Computed values

ZnAuAg6Ba2 (C2/m, No. 12); r2SCAN; quadrupole coupling size (Zn): 16.5 MHz; highest NQR line (Zn): 4.93 MHz
Pd6Sr2Ge (P-3m1, No. 164); r2SCAN; quadrupole coupling size (Pd): 140 MHz; highest NQR line (Pd): 41.7 MHz; field gradient Vzz (Ge): -7.56 ×10²¹ V/m²; field gradient's asymmetry (Ge): 0.00; quadrupole coupling size (Ge): 35.8 MHz; highest NQR line (Ge): 5.97 MHz
AmRbS4 (P4/nbm, No. 125); r2SCAN+rVV10; quadrupole coupling size (S): 40.9 MHz; highest NQR line (S): 20.6 MHz
Nb2Ta2Ti (C2/m, No. 12); r2SCAN; quadrupole coupling size (Ta): 184 MHz; highest NQR line (Ta): 38.5 MHz; field gradient Vzz (Nb): 0.45 ×10²¹ V/m²; field gradient's asymmetry (Nb): 0.71; quadrupole coupling size (Nb): 3.47 MHz; highest NQR line (Nb): 0.554 MHz
MnBa2Br6 (P2_1/c, No. 14); r2SCAN+U+rVV10; quadrupole coupling size (Mn): 17.1 MHz; highest NQR line (Mn): 4.61 MHz
VTaPaO6 (P-31c, No. 163); r2SCAN+U; quadrupole coupling size (V): 0.790 MHz; highest NQR line (V): 0.169 MHz; field gradient Vzz (O): 2.63 ×10²¹ V/m²; field gradient's asymmetry (O): 0.90; quadrupole coupling size (O): 1.63 MHz; highest NQR line (O): 0.438 MHz
SrTl2NaBr5 (Cmc2_1, No. 36); r2SCAN+rVV10; quadrupole coupling size (Sr): 15.5 MHz; highest NQR line (Sr): 2.57 MHz
CoSO4 (Cmcm); r2SCAN+U; quadrupole coupling size (S): 1.37 MHz; highest NQR line (S): 0.699 MHz
SrMgIn (C2/m); r2SCAN; quadrupole coupling size (Mg): 2.87 MHz; highest NQR line (Mg): 0.856 MHz; field gradient Vzz (In): 6.35 ×10²¹ V/m²; field gradient's asymmetry (In): 0.98; quadrupole coupling size (In): 118 MHz; highest NQR line (In): 18.1 MHz
Zr3Pd3Bi4 (I-43d); r2SCAN; quadrupole coupling size (Bi): 213 MHz; highest NQR line (Bi): 35.5 MHz
PdCaSr2 (Cmcm, No. 63); r2SCAN; quadrupole coupling size (Ca): 2.10 MHz; highest NQR line (Ca): 0.449 MHz; field gradient Vzz (Pd): -4.29 ×10²¹ V/m²; field gradient's asymmetry (Pd): 0.73; quadrupole coupling size (Pd): 68.5 MHz; highest NQR line (Pd): 19.0 MHz
Au3CaBa (Cmcm, No. 63); r2SCAN; quadrupole coupling size (Ca): 0.765 MHz; highest NQR line (Ca): 0.163 MHz
BiInPt6 (P4/mmm, No. 123); r2SCAN; quadrupole coupling size (Bi): 53.7 MHz; highest NQR line (Bi): 8.95 MHz
Cu2RuMgY4 (R-3m, No. 166); r2SCAN; quadrupole coupling size (Ru): 51.5 MHz; highest NQR line (Ru): 15.4 MHz; field gradient Vzz (Cu): -0.29 ×10²¹ V/m²; field gradient's asymmetry (Cu): 0.00; quadrupole coupling size (Cu): 1.53 MHz; highest NQR line (Cu): 0.765 MHz
LiIn2NpCl6 (C2/m); r2SCAN+U; quadrupole coupling size (In): 20.6 MHz; highest NQR line (In): 3.40 MHz
Np2AsON (P3m1, No. 156); r2SCAN; quadrupole coupling size (O): 1.07 MHz; highest NQR line (O): 0.321 MHz; field gradient Vzz (N): -0.57 ×10²¹ V/m²; field gradient's asymmetry (N): 0.00; quadrupole coupling size (N): 0.280 MHz; highest NQR line (N): 0.210 MHz